Simulation summary

* Mo(110) (clean surface), reaction Ru(EtCp)2 → C14H17Ru* + H* (by C-H scission; Ru(EtCp)2 = bis(ethylcyclopentadienyl)ruthenium) at a full inhibitor layer of bis(dimethylamino)dimethylsilane (bound by SiMe2(NMe2)2 → SiC6H17N2* + ½ H2; 2.0 per nm²), slab cell with a surface area of 1.54 nm²: rev-vdW-DF2//r2SCAN+rVV10 (remark: not checked against measurements; an unconfirmed saddle; the inhibitors move aside, over an unknown barrier) E_TS relative to the separated reactants 0.47 eV, barrier height measured from the adsorbed state 1.15 eV, change in transition-state energy on inhibition, inhibited minus uninhibited, most favourable site on each surface 3.17 eV
* unsupported w-ZnO(11-20) film (P6_3mc, 10 cation layers), 1 NH3 adsorbed on each surface per 29 Å² cell: PBEsol on r2SCAN+rVV10 geometries (remark: not checked against measurements; sensitive to the arrangement of H) magnitude of the vacuum-level offset between the two faces 0.00 eV
* H loss from Ta(NH)Br2* to give TaNBr2* and H* on the N-terminated (10-11) facet of epsilon-TaN: harmonic transition-state theory on rev-vdW-DF2 (remark: this method missed its lab check on barriers) decadic logarithm of the forward rate coefficient in s⁻¹ at 200 °C 3.5, decadic logarithm of the forward rate coefficient in s⁻¹ at 300 °C 5.2, decadic logarithm of the forward rate coefficient in s⁻¹ at 400 °C 6.4, log10 of the site-normalized backward rate constant in s⁻¹ at unit coverages, 300 °C -1.5
* RhGa3 [Cmcm], r2SCAN-relaxed structure, a < c < b: r2SCAN + SOC (ρ₀λ)_a, constant mean free path 20.8 ×10⁻¹⁶ Ω m², ρ₀λ product along b (constant mean free path approximation) 14.6 ×10⁻¹⁶ Ω m², product of bulk resistivity and electron mean free path for current along c, with constant mean free path 14.7 ×10⁻¹⁶ Ω m², ρλ product (constant mean free path, from the direction-averaged conductivity) 16.2 ×10⁻¹⁶ Ω m²
* dissociation of [Ce(C2O4)(H2O)6]⁺ into [Ce(C2O4)(OH)(H2O)4], H2O and H⁺ in water, ligand, in any protonation state: oxalate: ωB97M-V/SMD//B3LYP-D4 with 12 explicit outer waters (remark: this method missed its lab check; the method's mean absolute error on like measurements is 1.6 log units) pK_a at 25 °C 8.3, standard-state reaction Gibbs free energy (25 °C) 47.7 kJ mol⁻¹
* AlH2Cl adsorbed on Al/Co-terminated CoAl(110): rev-vdW-DF2 change in zero-point energy upon adsorption 0 eV, net Bader charge of the adsorbate 0.34 e, work function change upon adsorption at one adsorbate per 0.91 nm² 0.22 eV, largest harmonic frequency of the adsorbed species 1779 cm^-1
* the gas-phase ion-pair formation e⁻ + P(vinyl) → P⁻ + C2H3⁺ + e⁻: CCSD(T)//ωB97X-D3(BJ) (remark: not checked against measurements) thermochemical threshold E_th(0 K) 11.48 eV
* reaction Rh(Me-amd)(CO)2(g) + 2 SiH2I2(g) → RhSi(s) + SiI4(g) + CH3CHNCH3(g) + HCN(g) + 2 CO(g) + 5/2 H2(g), Me-amd: N,N'-dimethylacetamidinate: CCSD(T) with measured sublimation enthalpies and rev-vdW-DF2's formation energy of the solid ΔH_rxn(298 K) -0.13 eV
* CH3C(CH3)NCH_ads → CH3C(CH2)NCH_ads + H_ads on silicon-terminated CoSi2(111): optB88-vdW//rev-vdW-DF2 (remark: not checked against measurements) energy change of the surface reaction, each species adsorbed on its own 0.38 eV
* Rh(CH2CHCH2)(CO) + HI → RhH(CH2CHCH2)I(CO) (gas phase, oxidative addition): PBE0-D3(BJ)//ωB97X-D3(BJ) (remark: the same calculation in ωB97M-V missed its lab check on transition metals' reaction enthalpies) heat of reaction ΔH at 298 K -149.5 kJ mol⁻¹
* freestanding (112)-oriented tetragonal Hf0.5Zr0.5O2 (P42/nmc) thin film with a thickness of 8 cation layers, orientation given in the axes of a 3.6 × 3.6 × 5.2 Å cell, Hf planes alternating with Zr planes, 4 H2O per surface, in-plane cell area 37 Å²: r2SCAN+rVV10 (remark: not checked against measurements; it may have no barrier to the lower form; only metastable) average bond length d_avg between surface H2O and its 1 coordinating cation 2.39 Å, ⟨q_Bader⟩ of μ_1-H2O at the surface -0.03 e
* pristine W(110) compared with an amorphous Si3N4 surface carrying 4.3 NH2 and 4.3 NH groups per nm², initial uptake of WCl5 with no inhibitor, precursor pressure of 10 Pa: transition-state theory on optB88-vdW//r2SCAN+rVV10 (no better than guessing on published processes) (remark: r2SCAN+rVV10 missed its lab check on sticking probabilities; first steps on ideal surfaces, not a film's selectivity; one patch of a glass that a learned potential made; the slab has a lower form; this approach missed its lab check on selectivity; uptake on W(110) may be too high) decadic logarithm of the uptake rate ratio r(W(110))/r(Si3N4) at 250 °C 0.0, decadic logarithm of the uptake rate ratio r(W(110))/r(Si3N4) at 400 °C 0.0, decadic logarithm of the uptake rate ratio r(W(110))/r(Si3N4) at 550 °C 0.0
* amorphous InGaZnO4 (cooled at 270 K/ps), O atom (bonded to 1 In, 1 Ga and 1 Zn; 2.71 Å from the defect) at an O vacancy holding two H (charge 0; as two H on metals; the missing O was bonded to 3 Zn; nearest metals Zn at 1.6 Å, Zn at 2.1 Å, Zn at 2.3 Å, Zn at 3.1 Å and In at 3.7 Å): LAK on r2SCAN geometries (remark: such values missed their lab check; a learned potential made the glass) ¹⁷O quadrupole coupling constant (C_Q) 3.34 MHz
* O2 molecule at an interstitial site in amorphous InGaZnO with an In:Ga:Zn ratio of 2:1:1, for E_F at the CB minimum and a reservoir of O2 gas, at the edge of a void where it settles at charge 0 as triplet O2, one O having zero metal coordination and its partner attached to Zn at 2.49 Å: HSE (remark: a learned potential made the glass; not checked against measurements, and a related check on crystals missed; without dispersion; one site in one model) E_form, charge state 0 1.28 eV, E_form, charge state -1 0.87 eV
* gas-phase DEA channel W(CO)3(N2) + e⁻ → W(CO)3⁻ + N2: B2GP-PLYP-D3(BJ)//ωB97X-D3(BJ) (remark: not checked against measurements) thermochemical threshold E_th(0 K) -0.73 eV
* (111) facet of In2O3 in the bixbyite structure, hydroxylated to 3.4 bridging OH per nm², N atom (in C9H24HfN3; bonded to 2 C and Hf; accepting an H bond from O) of the adsorbed product of the step O-H* + Hf(NEtMe)4 → O-Hf(NEtMe)3* + HNEtMe, coverage 0.56 × 10¹⁴ cm⁻²: r2SCAN ΔSCF on r2SCAN+rVV10 geometries (remark: not checked against measurements; the product may have lower forms; less sure, as electrons probably drifted into a level that the hole pulls down) ΔBE(N 1s) relative to N bonded to 2 C and 1 Hf in Hf(NEtMe)4(g) -0.89 eV, N 1s final-state shift vs. N bonded to 2 C and Hf in TEMAHf vapor -0.86 eV